DFT results

Ag2S (Cmcm), -1% biaxial strain in the (001) plane; RPBE; lowest Γ-point phonon frequency excluding acoustic modes (imaginary reported as negative): 32.35 cm-1